Simulation summary

According to AM05, the (0001) face of rhombohedral Ti₃Nb₂Al₂ in No. 166 (t_film = 6.7 Å) has a vacuum work function of 2.92 eV.
At the HSE03 level, the (10-10) surface of NbNi2 in P63/mmc (4.1 Å film) shows a vacuum work function of 4.02 eV.
At the GGA-PBEsol level, the (0001) face of rhombohedral Au₃ZnSn₃ in No. 148 (t_film = 11.5 Å) shows a vacuum work function of 4.47 eV.
At the r²SCAN level, the (010) surface of MgLa2Pt2Al3 in Cm (10.8 Å film) shows a vacuum work function of 3.79 eV.